DFT results

Task: estimate the DFT (PBEsol) result for a 2D sheet of Ga6TeSe2S3 (+0.8% uniaxial strain along a shortest lattice vector).
Answer: CBM effective mass 0.18 m0

Q: What does DFT-LDA give for Cu2PbO2 [C2/c, #15] (-2.25% biaxial strain in the (010) plane)?
A: The CBM effective mass is 0.39 m0.

Task: estimate the rVV10 result for ScLuAl2Se6 [P21/c, #14].
Answer: CBM effective mass 1.24 m0

Q: What does DFT (PBE) give for CdB2ZrO6 [R-3, #148] (+2% biaxial strain in the (0001) plane, other dimensions held)?
A: The CBM effective mass is 0.66 m0.

Task: estimate the DFT (PBE) result for Zr3Ge3N8 [R3].
Answer: CBM effective mass 0.36 m0

Q: What does rev-vdW-DF2 give for MnCl2 (manganese dichloride) [C2/m, #12] (-3% biaxial strain in the (001) plane) (remark: doubtful)?
A: The CBM effective mass is 1.95 m0.

Task: estimate the r2SCAN meta-GGA result for GaB2N2P [P3m1, #156].
Answer: CBM effective mass 0.41 m0

Task: estimate the DFT (PBE) result for Ga3AlP4 [R3m, #160] (at 3 GPa).
Answer: CBM effective mass 0.41 m0

Q: What does DFT (PBE) give for KBiHf2O6 [P4/mmm, #123]?
A: The CBM effective mass is 0.45 m0.

Task: estimate the DFT (PBE) result for Ba2ZnO3 [C2/c, #15].
Answer: CBM effective mass 0.35 m0

Task: estimate the DFT (PBE) result for PbFe2HfO6 [R3, #146] (remark: doubtful).
Answer: CBM effective mass 8.49 m0

Q: What does r2SCAN meta-GGA give for elpasolite Cs2NaBiBr6?
A: The CBM effective mass is 0.46 m0.

Q: What does DFT (PBEsol) give for InAl3N4 [Cm]?
A: The CBM effective mass is 0.24 m0.

Q: What does DFT (PBEsol) give for cubic Rb2AgSbCl6 (+2.4% biaxial strain in the (111) plane, other dimensions held) (remark: doubtful)?
A: The CBM effective mass is 0.35 m0.

Q: What does DFT (PBEsol) give for In4SeS3 [Pm, #6]?
A: The CBM effective mass is 0.22 m0.

Task: estimate the DFT (PBEsol) result for Ga4Al2P3As3 [Cm] (+3% uniaxial strain along [010], other dimensions held).
Answer: CBM effective mass 0.08 m0

Task: estimate the r2SCAN meta-GGA result for orthorhombic silver(I) sulfate [Fddd, #70] (-2% biaxial strain in the (100) plane).
Answer: CBM effective mass 0.47 m0

Q: What does r2SCAN meta-GGA give for Sc4GaN5 [I4/mmm, #139]?
A: The CBM effective mass is 0.26 m0.

Q: What does r²SCAN+rVV10 give for Sr3HfTi2O9 [P4/mmm, #123] (-1.2% uniaxial strain along [001])?
A: The CBM effective mass is 0.67 m0.

Task: estimate the GLLB-SC result for Cu2TaNbO6 [R3] (at 6 GPa).
Answer: CBM effective mass 0.79 m0

Q: What does MS2 give for cubic perovskite CaSnO3 [Pm-3m]?
A: The CBM effective mass is 0.23 m0.

Task: estimate the DFT (PBE) result for MgCdS2 [R-3m] (-0.75% biaxial strain in the (0001) plane).
Answer: CBM effective mass 0.29 m0

Task: estimate the DFT-LDA result for Ga2AlSbAs2 [Cm, #8] (+1% biaxial strain in the (001) plane).
Answer: CBM effective mass 0.04 m0

Q: What does PBE+D3(BJ) give for W3MoSe8 [Imm2, #44] (+1% biaxial strain in the (001) plane) (remark: doubtful)?
A: The CBM effective mass is 0.51 m0.